C dangling bond (backed by three Si, a C adatom over a second-layer C) with added F near the interface of nitrided SiO2 on the polar faces of 4H-SiC, 0.4 Å into the amorphous SiO₂ from interface 1, the Si face, (0001), of 4H-SiC against nitrided SiO₂ by r²SCAN (remark: one site in one model; a metastable level in HSE06; a lower structure may be missing; the same calculation in HSE06 missed its lab check) -> ε(+2/+1) − E_VBM, 4H-SiC 0.73 eV